Ti7SnB12Sb (No. 156), (0001) surface by r²SCAN => surface energy 0.06 J/m2
ordered Hg0.25Zn0.75Se0.5S0.5 (No. 5) by r²SCAN => volume 22.6 Å³/atom
TaNiB (No. 62) by r²SCAN => density 12.79 g/cm³, energy above competing phases -29 meV/atom, cohesive energy 6.94 eV/atom, states at Fermi level 0.08 per eV per atom
ScZrGe2 (No. 38) by r2SCAN+rVV10 => bulk modulus 116 GPa
Mg4Ta6Mo6In2C9 (No. 12) by r²SCAN => density 9.22 g/cm³, cohesive energy 6.37 eV/atom, states at Fermi level 0.26 per eV per atom
ordered In0.2Ga0.8As (No. 4), H interstitial (H_i) by r2SCAN+rVV10, against HSE06's band edges => defect's donor level, below the conduction-band bottom 0.57 eV, defect's acceptor level, above the valence-band top 0.63 eV, defect's deepest level, from the nearer band edge 0.57 eV, formation energy of interstitial H⁺ at the valence-band top 1.51 eV
ordered Cs2Li2CuGaSe2.5S1.5 (No. 5) by DD-RSH-CAM with spin-orbit coupling => calculated band gap 4.06 eV
antiperovskite Ca3PN (No. 62) by HSE06 => calculated least direct gap 2.10 eV
Zn2Sn5P8 (No. 111) by r²SCAN => formation energy -0.13 eV/atom
GaCrSiO5 (No. 58), (110) surface by r²SCAN => ionization energy 7.30 eV
beta-B2O3 (Cmc21) by G0W0@r2SCAN => least direct gap by G0W0 from r2SCAN 12.36 eV, excess of the least direct gap over the band gap by G0W0 from r2SCAN 0.27 eV
Ni2SbTe (No. 187) by r²SCAN => shear modulus 48 GPa, Young's modulus 126 GPa